{"formula": "MgGdCo4", "sg": "F-43m", "xc": "PBEsol", "remark": "not the ground state", "enthalpy of formation [eV atom⁻¹]": -0.10}
{"formula": "tetragonal SrRuO3", "sg": "I4/mcm", "measured": "SrRuO3 (orthorhombic): saturation moment per atom 0.28 μB (low temperature)", "xc": "PW91", "net magnetic moment μ [μB/atom]": 0.32}